With HISS, we obtain for CoCu2Al4 [C2/m] (ε_biax = +2% in the (001) plane) a calculated band-gap energy of 0.00 eV.

With PBE0, we obtain for AgCuCdSiSe4 [I-4] a calculated band-gap energy of 2.05 eV.

Calculations on ZrTi3Se8 [R-3m] with HSEsol yield a calculated band-gap energy of 0.00 eV.

With WC, we obtain for HfPd4Al3 [R-3m] (-3% biaxial strain in the (0001) plane, other dimensions held) a calculated band-gap energy of 0.00 eV.